r2SCAN predicts that an O atom (bonded to 2 In and 1 Ga at 1.86 to 2.13 Å) in amorphous In-Ga oxide (In:Ga = 1:5) (defect-free, quenched sample 8) (remark: such values missed their lab check; a learned potential made the glass) has an electric quadrupole coupling constant C_Q of the O-17 nucleus of 5.21 MHz and an asymmetry η_Q of the quadrupole coupling tensor of 0.59.
HSE06 on r²SCAN geometries gives an O atom (bonded to 1 Ga and 2 Zn; 2.91 Å from the defect) at an O vacancy holding one H (charge +1; as H on metal; the missing O was bonded to 1 Ga and 3 Zn; nearest metals Ga at 1.8 Å, Zn at 2.0 Å, Zn at 2.5 Å, Zn at 2.7 Å and Ga at 3.2 Å) in gallium zinc oxide (amorphous, 1 Ga per 5 Zn) (remark: such values missed their lab check; a learned potential made the glass) an electric quadrupole coupling constant C_Q of the O-17 nucleus of 4.13 MHz.